DFT results

Ru(0001) surface reaction cyclo[CH2CH2CHCHCH]* → HCp* + H* (HCp = cyclopentadiene) by optB88-vdW//rev-vdW-DF2 (remark: the same calculation in rev-vdW-DF2 missed its lab check) → activation barrier relative to the adsorbed reactant 0.39 eV
the gas-phase reaction GeMe3(NMe2) → GeMe2(NMe2) + Me by a collision-limit estimate on PBE0-D3(BJ) (remark: not checked against measurements) → upper limit of log10 k∞ (k∞ in s⁻¹) at 200 °C -15.8, upper limit of log10 k∞ (k∞ in s⁻¹) at 300 °C -9.8, upper limit of log10 k∞ (k∞ in s⁻¹) at 400 °C -5.6